DFT results

We ran PET-OMat-S (machine-learned potential) on LaTeO3F (#2) and found that its V/N is 21 Å^3/atom.

When MoS3 (P63) is calculated with DFT (r2SCAN), the V/N is 21 Å^3/atom.